Simulation summary

Within PBEsol ΔSCF on r²SCAN geometries, a Ba–C defect pair (Ba<sub>Hf</sub>–C<sub>O</sub>) in baddeleyite-type hafnium dioxide (charge +2, on the O site with 3 Hf at 2.04 to 2.14 Å, atom: C with 2 O at 1.30 to 1.33 Å and 2 Hf at 2.39 to 2.65 Å, part of the defect) (remark: such values missed their lab check; less sure, as charge may have moved towards the hole) is found to have a C 1s binding energy minus that of interstitial carbon in charge state +4 of -3.28 eV.
A C atom (in C5H5MgO3; bonded to H and 2 C; C-C 1.34 to 1.47 Å) of the adsorbed product of the step O-Mg(C5H5)* + O3 → O-Mg(C5H5O3)* (earlier: MgCp2 binds at O-H and loses Cp as CpH) on α-cristobalite SiO<sub>2</sub>(101) surface with 4.9 single silanol groups per nm² (at a coverage of 0.61/nm²) was studied in HSE06 ΔSCF on r²SCAN+rVV10 geometries (remark: not checked against measurements; the product may have lower forms), where its ΔE<sub>B</sub>(C 1s) relative to C bound to H, 2 C and Mg in the free Mg(C5H5)2 molecule equals -0.47 eV.